Computed values

We ran r2SCAN+rVV10 on a film of MoSe2(0001) (P6_3/mmc) on Ag2ZnSnS4(001) (I-42m) and found that its W_sep is 0.406 J m-2, its shortest interatomic distance across the interface is 2.72 Å and its interfacial dipole is -0.470 eV.
When a film of Ir3Si(101) (I4/mcm) on RuO2(101) (P4_2/mnm) is calculated with r2SCAN+rVV10, the W_sep is 2.66 J m-2, the shortest interatomic distance across the interface is 1.69 Å and the work function difference (Ir3Si minus RuO2) is -0.156 eV.